Σ5 (310)[001] symmetric tilt grain boundary of Cu3Au-type Al3Sc with substitutional Ru on Sc sites, solute coverage of 0.95 nm⁻² by r²SCAN (remark: not checked against measurements) => segregation energy relative to the equivalent site in bulk Al3Sc (negative if bound), most stable site -1.08 eV